First-principles data

crystal	system	functional	vacuum-referenced C 1s core-level binding energy calibrated against one experimental peak [eV]	ΔEB(C 1s) relative to C bound to 4 H in CH₄(g) [eV]
gaseous trifluoroacetylacetone (enol) (Htfac)	C atom (bonded to O and 2 C; C-O 1.24 Å, C-C 1.41 to 1.54 Å), isolated gas-phase molecule	PBEsol ΔSCF on r2SCAN+rVV10 geometries	293.58	2.74